Simulation summary

When Ni3O4 (Fd-3m) is calculated with PBEsol, the E_f is -0.89 eV atom⁻¹.

We ran PET-OMat-S (machine-learned potential) on CoNiAlIn (I4/mmm) and found that its E_f is -0.21 eV atom⁻¹.

We ran PBEsol on D03 Fe₃Ga and found that its E_f is -0.11 eV atom⁻¹.

We ran MACE-MPA-0 (machine-learned potential) on a sheet of HfZrAs₂Br₂ (No. 10) (1 monolayer) (remark: doubtful: it includes the strain energy of another functional's geometry) and found that its E_f is -0.87 eV atom⁻¹.

When Al₅GaN₆ (No. 12) is calculated with PBEsol, the E_f is -1.20 eV atom⁻¹.

We ran SevenNet-l3i5 (machine-learned potential) on InGa₂AlAs₄ (No. 8) and found that its E_f is -0.35 eV atom⁻¹.

When ZrSn₃Si₄S₂O₁₄ (No. 6) is calculated with LDA, the E_f is -2.31 eV atom⁻¹.

When GeSiN2 (I-42d) is calculated with LDA, the E_f is -0.49 eV atom⁻¹.

We ran r²SCAN+rVV10 on MoCrS₂Se₂ (No. 156) and found that its E_f is -0.71 eV atom⁻¹.

When a sheet of WSSe (No. 6) (1 monolayer) is calculated with r²SCAN+D3(BJ)-ATM, the E_f is -0.74 eV atom⁻¹.

We ran r²SCAN on ZrTiInC (No. 187) (remark: doubtful: it includes the strain energy of another functional's geometry) and found that its E_f is -0.81 eV atom⁻¹.

We ran r²SCAN+D3(BJ) on SnGeO₄ (No. 3) (remark: doubtful: it includes the strain energy of another functional's geometry) and found that its E_f is -1.64 eV atom⁻¹.